Computed values

| Crystal | Space group | Method | Remark | Result |
|---|---|---|---|---|
| HoRbCl<sub>4</sub> | P2/c, no. 13 | DFT (r2SCAN) | 4f moments left out | magnetization M 0.0 μB/atom |
| Be<sub>3</sub>ZnKF<sub>9</sub> | P-6c2, no. 188 | an optimally tuned hybrid with spin-orbit coupling | - | calculated bandgap 12.8 eV |
| VLuF<sub>6</sub> | Imma, no. 74 | r²SCAN+U | - | volume 21 Å³/atom |
| Pd<sub>2</sub>MnF<sub>6</sub> | R3, no. 146 | r²SCAN+U | - | formation enthalpy -1.9 eV/atom |